| Crystal | System | Functional | Remark | Result |
|---|---|---|---|---|
| sigma-9 (114)[11̄0] symmetric tilt grain boundary in bcc Mo containing N | 1 solute atom per 0.84 nm² | r²SCAN | not checked against measurements | free surface segregation energy E_seg (bulk Mo interstitial reference, most stable site on either fracture surface, exothermic negative) -2.93 eV |
| C at the coincidence interface of Mo(110) with Si-terminated 3C-SiC(111) | one solute atom per 0.84 nm², matched at 6:5 surface cells, rotated by 19.5°, SiC strained by 2.3% and 0.2% | r²SCAN | not checked against measurements; an idealized interface, with no sites tried inside the SiC; includes a transfer of charge that parted faces wouldn't have | free-surface segregation energy (interstitial, bulk Mo reference, solute on the SiC fracture face, negative = binding) -0.69 eV |
| N at the Mo(110)/TaN(0001) coincidence interface with Ta-terminated WC-type TaN | solute coverage 1 atom per 1.05 nm², 15:14 coincidence cell, 0.4° rotation, TaN strained 1.4% and -0.7% | r²SCAN | not checked against measurements; an idealized interface, with no sites tried inside the TaN; the host has moments that may be an artifact | EFS^seg, bulk Mo interstitial site to Mo fracture surface (negative if bound) -2.55 eV |
| O at the coincidence interface of Mo(110) with Ru(0001) | one solute atom per 1.05 nm², matched at 15:16 surface cells, rotated by 24.7°, Ru strained by 3% and 0.9% | r²SCAN | not checked against measurements; an idealized interface, with no sites tried inside the Ru | free-surface segregation energy from an interstitial site in bulk Mo (negative if bound) (solute on the Ru fracture surface) -3.01 eV |
| C at the Mo(110)/TiN(001) coincidence interface | solute coverage 1 atom per 0.84 nm², 12:10 coincidence cell, 26.2° rotation, TiN strained -1.9% and -4.1% | r²SCAN | not checked against measurements; an idealized interface, with no sites tried inside the TiN; the fracture surfaces are metastable | free-surface segregation energy (interstitial, bulk Mo reference, solute on the TiN fracture face, negative = binding) 0.83 eV |
| oxygen at the Mo(110)//bcc Ta(110) coincidence interphase boundary | areal solute density 1/0.63 nm⁻², commensurate 9:8 surface cells, θ = 19.5°, ε(Ta) = 1.1%, 1.1% | r²SCAN | not checked against measurements; an idealized interface, with no sites tried inside the Ta; an atom of the conductor has entered the other material | EFS^seg, bulk Mo interstitial site to Mo fracture surface (negative if bound) -4.08 eV |
| N at the coincidence interface of Mo(110) with β-Si3N4(0001) | one solute atom per 1.05 nm², matched at 15:2 surface cells, rotated by 19.5°, Si3N4 strained by 3.6% and 1.5% | r²SCAN | not checked against measurements; an idealized interface, with no sites tried inside the Si3N4; the fracture surfaces are metastable; includes a transfer of charge that parted faces wouldn't have | free-surface segregation energy (interstitial, bulk Mo reference, solute on the Si₃N₄ fracture face, negative = binding) 0.53 eV |
| interfacial O at coincident Mo(110)/Ti(0001) | areal solute density 1/1.05 nm⁻², commensurate 15:14 surface cells, θ = 0.4°, ε(Ti) = 1.4%, -0.6% | r²SCAN | not checked against measurements; an idealized interface, with no sites tried inside the Ti; the partner has distorted; a lower, rearranged form isn't counted; the host has moments that may be an artifact | EFS^seg, bulk Mo interstitial site to Mo fracture surface (negative if bound) -4.15 eV |